We ran r2SCAN+rVV10 on ZrO$_{2}$ in the tetragonal P42/nmc structure with Na replacing 6.25% of the cations, charge-balanced by vacancies on 4.69% of the O sites (cell and ions relaxed to zero stress, single Zr$_{30}$Na$_{2}$O$_{61}$ SQS cell) and found that its mean Bader charge of Na is 0.88 e, its mean Bader charge of Zr is 2.69 e and its mean Bader charge of O is -1.35 e.